Simulation summary

When Zn$_{5}$S$_{2}$Se$_{3}$ in Imm2 (+1.2% uniaxial strain along [010]) is calculated with DFT (r2SCAN) (remark: without LO-TO splitting), the highest phonon wavenumber at q = 0 (without LO–TO splitting) is 323 1/cm.